Simulation summary

HSE03 gives a (100)-oriented monoclinic CoCuAl surface [P2_1/m] (film thickness 15.4 Å) a workfunction of 4.45 eV.